Simulation summary

At the r²SCAN+rVV10 shifted to the HSE06 gap level, NaScGe2Cl8 (P-1) shows an index of refraction at 589 nm along a principal axis tilted 48° from a of 1.93, a refractive index at 589 nm in a direction 30° from the b axis of 2.01 and an index of refraction at 589 nm along a principal axis tilted 42° from a of 2.05. At the r²SCAN shifted to the HSE06 gap+SOC level, BaBiSe₃ (No. 19) shows a refractive index along the a axis at 589 nm of 3.52, a refractive index at 589 nm for light polarized along b of 3.34 and a refractive index for 589 nm light polarised parallel to the c-axis of 3.35. At the r²SCAN shifted to the HSE06 gap level, TbCuW₂O₈ (No. 2) shows an index of refraction at 589 nm for light polarized 28° from the c-axis of 2.21, an index of refraction at 589 nm along a principal axis tilted 32° from a of 2.36 and a refractive index at 589 nm in a direction 35° from the b axis of 2.46. According to r²SCAN shifted to the HSE06 gap, MgCuP (No. 186) has a refractive index at 589 nm (E ⊥ c) of 4.03 and a refractive index for 589 nm light polarised parallel to the c-axis of 4.44. According to r²SCAN+rVV10 shifted to the HSE06 gap, C₁₁H₁₈Cl₃N₂NbO₂ (No. 2) has an index of refraction at 589 nm along a principal axis tilted 30° from a of 1.67, an index of refraction at 589 nm for light polarized 56° from the c-axis of 1.86 and an index of refraction at 589 nm for light polarized 47° from the c-axis of 2.11. According to r²SCAN+rVV10 shifted to the HSE06 gap, K2CrP2S7 (C2/m) has an index of refraction at 589 nm along a principal axis tilted 16° from a of 2.14, an index of refraction at 589 nm for light polarized 36° from the c-axis of 2.39 and a refractive index at 589 nm for light polarized along b of 2.42. At the r²SCAN shifted to the HSE06 gap level, K₂Tl₂PtO₆ (No. 12) shows a RI (λ = 589 nm, ⊥ ab plane) of 2.03, a refractive index at 589 nm for light polarized along b of 2.48 and a refractive index along the a axis at 589 nm of 2.49. At the r²SCAN shifted to the HSE06 gap level, MgGe2O5 (C2/c) shows a refractive index n for 589 nm light polarised nearly normal to the b–c plane of 1.81, a refractive index at 589 nm for light polarized along b of 1.84 and an index of refraction at 589 nm for light polarized 7° from the c-axis of 1.84. At the r²SCAN+rVV10 shifted to the HSE06 gap level, Tl₂PbCeSe₄ (No. 10) shows an index of refraction at 589 nm for light polarized 51° from the c-axis of 3.38, a refractive index at 589 nm for light polarized along b of 3.39 and an index of refraction at 589 nm along a principal axis tilted 33° from a of 3.49. At the r²SCAN+rVV10 shifted to the HSE06 gap level, MgCdMnTe₃ (No. 156) shows a refractive index at 589 nm (E ⊥ c) of 2.73 and a refractive index for 589 nm light polarised parallel to the c-axis of 2.70. At the r²SCAN+rVV10 shifted to the HSE06 gap level, TaI2Cl2 (Immm) shows a refractive index along the a axis at 589 nm of 2.83, a refractive index at 589 nm for light polarized along b of 2.51 and a refractive index for 589 nm light polarised parallel to the c-axis of 2.54. At the r²SCAN+rVV10 shifted to the HSE06 gap level, C15H13N5O2 (Pc) shows an index of refraction at 589 nm for light polarized 42° from the c-axis of 1.77, a refractive index at 589 nm for light polarized along b of 1.81 and an index of refraction at 589 nm along a principal axis tilted 25° from a of 2.12. At the r²SCAN shifted to the HSE06 gap+SOC level, CsYMgI₆ (No. 149) shows a refractive index at 589 nm (E ⊥ c) of 1.94 and a refractive index for 589 nm light polarised parallel to the c-axis of 1.91. At the r²SCAN+U shifted to the HSE06 gap level, Na₃LiNiSeO₆ (No. 5) shows a RI (λ = 589 nm, ⊥ ab plane) of 1.79, a refractive index at 589 nm for light polarized along b of 1.86 and a refractive index along the a axis at 589 nm of 1.86. At the r²SCAN+rVV10 shifted to the HSE06 gap level, CaIn₂Te₄ (No. 97) shows a refractive index at 589 nm (E ⊥ c) of 3.42 and a refractive index for 589 nm light polarised parallel to the c-axis of 3.95. According to r²SCAN+rVV10 shifted to the HSE06 gap, C₆H₈Li₂O₄ (No. 2) has an index of refraction at 589 nm along a principal axis tilted 25° from a of 1.55, an index of refraction at 589 nm for light polarized 39° from the c-axis of 1.58 and a refractive index at 589 nm for light polarized along b of 1.63.